We ran DFT (PBE) on CaPbS2(11-20) in R-3m (6.1 Å film) and found that its electron affinity is 3.48 eV.

When the (100) surface of LiAg2Br3 in Cmmm (8.4 Å film) is calculated with DFT (PBE), the electron affinity is 4.00 eV.